Calculated properties

Sr2RuNbO6 in P4/mmm, -4.5% biaxial strain in the (001) plane, other dimensions held
functional: PBE
remark: doubtful
net magnetic moment: 0.1 μB per atom

monoclinic MnNaO₂
functional: HSE06
remark: not the ground state
net magnetic moment: 1.0 μB per atom

Hf₂VWMn₄ intermetallic in #166
functional: AM05
net magnetic moment: 0.0 μB per atom

MoVSe4 in P-6m2
functional: PBE+D3(BJ)
net magnetic moment: 0.1 μB per atom

Mn₂SeTe in #21
functional: LDA
net magnetic moment: 0.0 μB per atom

Mn2CoNiSb2 in R3m, -0.8% biaxial strain in the (11-20) plane
functional: PBE
net magnetic moment: 1.2 μB per atom

FeIr₆Pd intermetallic in #123
functional: PBE
net magnetic moment: 0.3 μB per atom

Ni in Fm-3m
functional: r2SCAN
net magnetic moment: 0.7 μB per atom
experiment: saturation moment per atom = 0.6 μB (bulk)